Computed values

| Formula | Symmetry | Functional | Formation energy per atom [eV per atom] |
|---|---|---|---|
| PbHgSeTe | R3m | PBE | -0.25 |